{"compound": "rhombohedral barium titanate", "space_group": "#160", "system": "temperature: 600", "method": "r²SCAN", "four-phonon scattering fraction for heat-carrying modes at 600 K from the Boltzmann transport equation with r2SCAN [%]": 12, "phonon MFP at 50% of cumulative κL at 600 K from the Boltzmann transport equation with r2SCAN [nm]": 10.6}